Calculated properties

Pt2Al3 (P-3m1), +0.75% shear strain between [0001] and [1-100] by LAK => average DOS within approximately ±0.2 eV of the Fermi level 0.162 states/eV per atom
cesium lead triiodide (Cmcm), +1.6% (001) biaxial strain, out-of-plane dimension fixed by GGA-PBEsol => 50th-percentile optical transition energy 4.486 eV, strain energy per atom 1.946 meV atom⁻¹, mean biaxial stress (tension positive) 0.435 GPa